Compound  Case  Method  Remark  Relative energy E_rel with the polar configuration as reference [meV per 4-atom cell]
SnS-type SiGeSeTe monolayer in which Si and Te sit on the upper side and Ge and Se on the lower side  zigzag-polarized form, at the polar phase's lattice  r²SCAN+rVV10  not checked against measurements; the gap closes away from the polar form, so it's sensitive to the k-mesh  186.27